Q: What does DFT-r2SCAN give for BaLaSiO3N in Pnma?
A: The bulk modulus B is 99 GPa.

Q: What does DFT-r2SCAN give for Al₂Se₃ in No. 36?
A: The density is 3.77 g/cm3 and the crystal binding energy relative to isolated atoms is 3.95 eV atom⁻¹.
Measurements on Al2Se3 (defect wurtzite, P63mc) find a density of 3.91 g/cm³. Measurements on Al2Se3 (phase not stated) find a cohesive energy of 3.93 eV per atom (heats of formation).

Task: estimate the DFT-r2SCAN result for the Mg₂NiRhSb₂ (201) surface in No. 115 (spin polarisation off).
Answer: surface energy γ 1.08 J/m²

Task: estimate the DFT-HSE06 result for Sb₂O(SO₄)(TeO₃) in No. 2.
Answer: calculated minimum vertical gap between the valence and conduction bands 4.89 eV

Task: estimate the DFT-r2SCAN result for Pr2Co2Al in C2/c (remark: 4f moments left out).
Answer: magnetic moment per atom 0.00 μB per atom

Q: What does DFT-r2SCAN give for the Mg₅SnV₁₂O₃₆ (100) surface in No. 12?
A: The surface energy γ is 0.62 J/m².

Task: estimate the r²SCAN+rVV10 result for RbZr₄N₅ in No. 166.
Answer: density 6.36 g/cm3, crystal binding energy relative to isolated atoms 6.62 eV atom⁻¹ and N(EF) 0.171 per eV per atom

Q: What does DFT-r2SCAN give for CoOsGe₂ in No. 4?
A: The density is 12.01 g/cm3, the E_hull (compound itself excluded from the hull) is 94 meV per atom and the crystal binding energy relative to isolated atoms is 5.13 eV atom⁻¹.

Q: What does r²SCAN+rVV10 give for Mg₂RuH₆ in No. 225?
A: The density is 3.62 g/cm3, the E_hull (compound itself excluded from the hull) is -103 meV per atom and the crystal binding energy relative to isolated atoms is 3.11 eV atom⁻¹.

Task: estimate the DFT-r2SCAN result for Ca₃MnN₃ in No. 167.
Answer: ΔHf -0.91 eV atom⁻¹

Task: estimate the G0W0@r²SCAN result for Rb₂CaZrO₄ in No. 57.
Answer: calculated electronic energy gap Eg in the G0W0 approximation 6.30 eV

Task: estimate the r²SCAN+rVV10 result for MgSi₂₀As₂₄ in No. 12.
Answer: magnetic moment per atom 0.00 μB per atom